DFT results

[HSE06 hybrid DFT] TiMo7 (space group #123), -3% biaxial strain parallel to (001): ΔE vs. the undeformed cell = 48.44 meV/atom, mean biaxial stress (tension positive) = -17.66 GPa
[SevenNet-0 (machine-learned potential)] ordered Mg0.2Cd0.8O (space group #87), -1% biaxial strain parallel to (100): ΔE vs. the undeformed cell = 1.403 meV/atom, mean biaxial stress (tension positive) = -1.759 GPa
[r2SCAN meta-GGA] MgZnO2 (space group I41/amd), -2.25% biaxial strain in the (001) plane: ΔE vs. the undeformed cell = 9.647 meV/atom, mean biaxial stress (tension positive) = -7.517 GPa
[DFT (PBEsol)] ordered Mg0.75Cd0.25Te0.25S0.75 (space group #160), [11-20] axis strained uniaxially by +1%: ΔE vs. the undeformed cell = 0.349 meV/atom, uniaxial tensile stress (negative in compression) = 0.439 GPa
[r2SCAN meta-GGA] ordered Cs0.5K0.5SbS0.5Se1.5 (space group #1), under biaxial strain of -2.25% in the (001) plane, other dimensions fixed: ΔE vs. the undeformed cell = 2.914 meV/atom, mean biaxial stress (tension positive) = -0.595 GPa
[SevenNet-0 (machine-learned potential)] foordite SnNb2O6, [100] axis strained uniaxially by -2.4%: ΔE vs. the undeformed cell = 2.508 meV/atom, uniaxial tensile stress (negative in compression) = -2.481 GPa
[Buckingham (force field)] TiO2-II (space group Pbcn), -1.5% biaxial strain in the (001) plane, other dimensions held: ΔE vs. the undeformed cell = 7.656 meV/atom, mean biaxial stress (tension positive) = -8.514 GPa
[HSE06 hybrid DFT] Si7C (space group #25), [010] axis strained uniaxially by +1.2% (remark: doubtful: the run may have ended in a false, metastable or unconverged electronic or spin state): ΔE vs. the undeformed cell = 2.167 meV/atom, uniaxial tensile stress (negative in compression) = 2.322 GPa
[r2SCAN meta-GGA] ordered ZnS0.25Se0.5Te0.25 (space group #121), [001] axis strained uniaxially by -1%: ΔE vs. the undeformed cell = 0.362 meV/atom, uniaxial tensile stress (negative in compression) = -0.495 GPa
[DFT (PBEsol)] ordered AgGaS0.5Se1.5 (space group #5), +1.6% biaxial strain parallel to (001): ΔE vs. the undeformed cell = 2.812 meV/atom, mean biaxial stress (tension positive) = 1.221 GPa
[SevenNet-0 (machine-learned potential)] Ca2PtAuP2 (space group #187), +4.5% biaxial strain parallel to (001): ΔE vs. the undeformed cell = 16.11 meV/atom, mean biaxial stress (tension positive) = 2.796 GPa
[TM] FeSi (space group #221), under biaxial strain of +2% in the (110) plane, other dimensions fixed: ΔE vs. the undeformed cell = 14.83 meV/atom, mean biaxial stress (tension positive) = 11.00 GPa
[r2SCAN meta-GGA] Li3Cl2At (space group Imm2), -2.4% biaxial strain in the (001) plane: ΔE vs. the undeformed cell = 1.577 meV/atom, mean biaxial stress (tension positive) = -0.453 GPa
[r2SCAN+rVV10] Pb3Sn2S2Se3 (space group #160), -1% biaxial strain parallel to (11-20): ΔE vs. the undeformed cell = 1.769 meV/atom, mean biaxial stress (tension positive) = -1.079 GPa
[MACE-MPA-0 (machine-learned potential)] 2H-AgAlO2, +3.38% shear deformation between [11-20] and [0001]: ΔE vs. the undeformed cell = 1.312 meV/atom, shear stress = 1.078 GPa
[PET-MAD-S 1.6 (machine-learned potential)] MgSe (space group #136), +2.25% shear deformation between [001] and [110]: ΔE vs. the undeformed cell = 0.655 meV/atom, shear stress = 0.328 GPa
[mBEEF] ordered Mg0.25Cd0.25Zn0.5S (space group #111), +2% biaxial strain parallel to (001): ΔE vs. the undeformed cell = 7.372 meV/atom, mean biaxial stress (tension positive) = 1.879 GPa
[LAK] rocksalt ZrN (space group #225), -2.4% biaxial strain parallel to (111) (remark: doubtful): ΔE vs. the undeformed cell = 19.67 meV/atom
[DFT (PBEsol)] wurtzite BeS, +2% biaxial strain parallel to (0001): ΔE vs. the undeformed cell = 7.836 meV/atom, mean biaxial stress (tension positive) = 4.347 GPa
[PET-MAD-S 1.6 (machine-learned potential)] pyrite-type SnO2 (space group Pa-3), +2.25% shear strain between [110] and [001]: ΔE vs. the undeformed cell = 2.124 meV/atom, shear stress = 2.758 GPa
[r2SCAN meta-GGA] In2AlNAs2 (space group I-4m2), +0.5% biaxial strain in the (001) plane: ΔE vs. the undeformed cell = 0.352 meV/atom, mean biaxial stress (tension positive) = 0.555 GPa
[DFT (PBEsol)] ordered Cd0.5Mg0.5Se0.25Te0.75 (space group #156), +3% shear deformation between [1-100] and [11-20]: ΔE vs. the undeformed cell = 1.141 meV/atom, shear stress = 0.381 GPa
[PET-OMat-S (machine-learned potential)] Hf2CSn MAX phase (space group #194), +6.75% shear deformation between [1-100] and [0001]: ΔE vs. the undeformed cell = 23.42 meV/atom, shear stress = 6.216 GPa
[PET-OMat-S (machine-learned potential)] NaAgLiSb (space group P63mc), -1% biaxial strain in the (0001) plane: ΔE vs. the undeformed cell = 1.137 meV/atom, mean biaxial stress (tension positive) = -0.823 GPa